[HSE06] Na6VO5Br in F-43m: computed least direct gap = 4.15 eV
[HSE06] bismuth uranate in No. 164: computed least direct gap = 3.08 eV
[PBE] CuBeAlS3 in No. 21: computed least direct gap = 2.13 eV
[r2SCAN+U] CrSi2O6 in No. 136: computed least direct gap = 0.34 eV
[HSE06] TaI3Br2 in No. 2: computed least direct gap = 2.24 eV
[HSE06] Co3CrO4(OH)4 in No. 2: computed least direct gap = 3.40 eV
[HSE06] K2BaI4 in No. 9: computed least direct gap = 4.88 eV
[HSE06] gold sesquioxide in No. 43: computed least direct gap = 2.90 eV, computed band gap with spin-orbit coupling = 2.59 eV, density = 11.04 g/cm³, energy above competing phases = 81 meV/atom [expt.: density 10.61 g/cm³]